Calculated properties

LDA run on trigonal Mo₄NbTi (P3̄m1) finished: DOS within ~0.2 eV of EF = 0.666 states/eV per atom
MS2 run on tetragonal AlFeMnMo (P4mm) finished: DOS within ~0.2 eV of EF = 0.406 states/eV per atom, ⟨vF⟩ = 2.737 10⁵ m/s
r²SCAN run on monoclinic Ni₂Mo₃ (C2/m), on the lattice of Fe3Ni2 finished: DOS within ~0.2 eV of EF = 0.410 states/eV per atom
vdW-DF3-opt1 run on Pt3TeS2Se3 (Cm) finished: DOS within ~0.2 eV of EF = 0.179 states/eV per atom
revTPSS run on tetragonal ZnRhNb (I4mm) finished: DOS within ~0.2 eV of EF = 0.679 states/eV per atom, ⟨vF⟩ = 2.845 10⁵ m/s
LDA run on cubic InRh₂Cd (Fm3̄m) finished: DOS within ~0.2 eV of EF = 0.348 states/eV per atom, ⟨vF⟩ = 6.117 10⁵ m/s
BEEF-vdW run on rhombohedral ZnPt₃CaSr (R3m), -1.5% uniaxial strain along [1-100] finished: DOS within ~0.2 eV of EF = 0.330 states/eV per atom, strain energy per atom = 1.957 meV/atom, uniaxial tensile stress (negative in compression) = -2.077 GPa
r²SCAN run on cubic PtPdSb (F4̄3m) finished: DOS within ~0.2 eV of EF = 0.562 states/eV per atom, ⟨vF⟩ = 7.625 10⁵ m/s, Drude ħω_p (rms average over x, y and z) = 6.646 eV, ρ × λ (directional average) = 8.625 10⁻¹⁶ Ω m²
r²SCAN run on tetragonal AgNi₂Ta (P4/mmm), on the lattice of VNi2Ag finished: DOS within ~0.2 eV of EF = 0.650 states/eV per atom
r²SCAN run on rhombohedral BiZr₂NaTe₂ (R3̄m) finished: DOS within ~0.2 eV of EF = 0.391 states/eV per atom
HSE06 run on rhombohedral V₂TiC₂ (R3̄m) finished: DOS within ~0.2 eV of EF = 0.224 states/eV per atom, polycrystalline shear modulus in the Voigt-Reuss-Hill approximation = 158.0 GPa, Hill-averaged Young's modulus = 394.1 GPa, stiffness matrix element C11 = 511.7 GPa, stiffness matrix element C12 = 138.6 GPa, stiffness matrix element C13 = 127.2 GPa
AM05 run on cubic Ag₃Pt (Pm3̄m), +3% uniaxial strain along [111], other dimensions held finished: DOS within ~0.2 eV of EF = 0.314 states/eV per atom, ⟨vF⟩ = 8.757 10⁵ m/s, strain energy per atom = 9.095 meV/atom, uniaxial tensile stress (negative in compression) = 6.169 GPa
PBEsol run on hexagonal Cr₃N (P6₃22) finished: DOS within ~0.2 eV of EF = 0.937 states/eV per atom
HISS+SOC run on CoPtSi4 (P4/mmm), at 6 GPa finished: DOS within ~0.2 eV of EF = 0.191 states/eV per atom
AM05 run on tetragonal AlGa₂Ir₃ (P4/mmm) finished: DOS within ~0.2 eV of EF = 0.372 states/eV per atom
LDA (VWN) run on tetragonal Al₃AgZr₄ (I4/mmm) finished: DOS within ~0.2 eV of EF = 0.819 states/eV per atom